Simulation summary

Compound  System  Method  Remark  Intensity-weighted mean harmonic frequency [cm⁻¹]
(101)-oriented alpha-cristobalite SiO₂ with 4.9 Q3 Si-OH surface sites per nm²  band of the Si-O stretch of OH bonded to Si (mixed with the bend of OH bonded to Si; motion of the slab's own bonds; 8 modes per cell) at the reacting site before the step O-H* + HfBr4 → O-HfBr3* + HBr, 1.6 nm² surface cell  GGA-PBEsol  such values missed their lab check in r2SCAN+rVV10  910